## Hg3MgO4 (P3m1)
PBE0 results
remark: doubtful: the k-mesh, or the interpolation on it, may be too coarse
calculated electronic band gap: 0.85 eV

## phenacite-type Ge3N4(0001) slab, 6.2 Å film
PBE0@PBE results
calculated electronic band gap: 3.04 eV

## W2S3Te (Pmc2_1), 2D sheet, 1 layer
HSE03 results
calculated electronic band gap: 1.97 eV

## HfMgN2(110) slab (I-42d), 8.6 Å film
PBE results
calculated electronic band gap: 1.26 eV

## InSc2N3, film, in (001) orientation,, about 10 Å thick ({110} on the underlying cubic axes), with Al for the outermost Sc
PBEsol results
remark: doubtful: the gap is so narrow that the bands may be crossed or inverted
calculated electronic band gap: 0.06 eV

## Al2O3 (R-3)
HSE06@PBE results
calculated electronic band gap: 7.75 eV
measured: Al2O3 (phase not stated): band gap = 9.0 eV

## Sn4Cs2Cl5Br5 (Cm)
PBEsol results
calculated electronic band gap: 2.56 eV

## α-quartz-type CO2(0001) slab, 7.7 Å film
GLLB-SC results
calculated electronic band gap: 8.73 eV